Calculated properties

AlInGaBAs4 in Pm; MS1; volume: 21.8 Å³/atom
YCoAl2 in Cmcm; DFT-PBEsol; electrical resistivity at 300 K: 35.9 micro-ohm cm
WNb3C3 in R3m; DFT-PBEsol; VRH shear modulus G: 153.8 GPa; Hill Young's modulus EH: 392.9 GPa; elastic constant C11: 511.9 GPa; elastic constant C12: 164.4 GPa; elastic constant C13: 197.7 GPa; elastic constant C33: 508.0 GPa
TiRh3 in Pm-3m, uniaxially strained by -1.5% along [001]; DFT-HSE06; mean density of states in a window of roughly ±0.2 eV centred on EF: 0.593 states/eV per atom; mean carrier speed at the Fermi energy: 5.623 10⁵ m/s; energy relative to the unstrained structure: 2.821 meV per atom; σ_uniaxial (tensile > 0): -4.459 GPa
ordered Ga0.75Al0.25P0.5Sb0.5 in Cmm2; rVV10+SOC; lowest q = 0 optical phonon frequency ν_opt (minus sign if imaginary): 62.95 1/cm
BaCdPt2Ga in I-4m2; SevenNet-l3i5 (machine-learned potential); elastic constant C44: 19.98 GPa; Poisson's ratio (Voigt–Reuss–Hill average): 0.401; longitudinal acoustic velocity (polycrystalline average): 3.054 km/s; isotropic aggregate VS: 1.239 km/s; θD from the mean sound velocity: 146.4 K
MnZnSi in P4/nmm; optB88-vdW (remark: not the ground state); magnetic moment per atom: 0.57 μ_B/atom
Na2LiAlI4 in I4/mmm; HISS+SOC; calculated smallest valence-to-conduction band gap at the same k-point: 1.814 eV; hole eff. mass (directional harmonic avg.): 0.215 m0; VRH shear modulus G: 9.15 GPa; Hill Young's modulus EH: 23.34 GPa; elastic constant C11: 35.22 GPa; elastic constant C12: 6.30 GPa